Computed values

amorphous SiO₂ slab bearing 4.1 surface Si-CH₃ groups per nm², inhibitor layer of aniline (bound by aniline → C6H6N* + H*, opening a bond of the surface), slab cell with a surface area of 1.45 nm² by optB88-vdW//r2SCAN+rVV10 (remark: r2SCAN+rVV10 missed its lab check on layers' densities and losses; one patch of a glass that a learned potential made; sensitive to the site; the slab may have a lower form; this layer may not form) -> differential adsorption reaction energy per molecule, 0 → 0.7 molecules/nm² (negative = exothermic) -1.42 eV, differential adsorption reaction energy per molecule, 0.7 → 1.4 molecules/nm² (negative = exothermic) -0.81 eV, differential adsorption reaction energy per molecule, 1.4 → 2.1 molecules/nm² (negative = exothermic) -0.71 eV, differential adsorption reaction energy per molecule, 2.1 → 2.8 molecules/nm² (negative = exothermic) -0.29 eV, differential adsorption reaction energy per molecule, 2.8 → 3.4 molecules/nm² (negative = exothermic) 0.41 eV
bare Cu(100), inhibitor layer of (dimethylamino)trimethylsilane (bound by SiMe3(NMe2) → SiC5H14N* + ½ H2), 1.01 nm² cell by rev-vdW-DF2//r2SCAN+rVV10 (remark: r2SCAN+rVV10 missed its lab check on layers' densities and losses) -> differential adsorption reaction energy per molecule, 0 → 1 molecules/nm² (negative = exothermic) -0.16 eV